Compound, Space group, Theory, Result
Sn₅Ge₂Si₅, Pmm2, PET-MAD-S 1.6 (machine-learned potential), cell volume per atom 26.4 A^3/atom
Pb₂SeTe, P3m1, PBEsol+U, cell volume per atom 38.6 A^3/atom
CuSnO₂, P4/nmm, PBE+D3(BJ), heat of formation -0.84 eV per atom
SnSiO₄, Cmmm, PBE, Voigt–Reuss–Hill shear modulus 122.3 GPa; Hill-averaged Young's modulus 309.9 GPa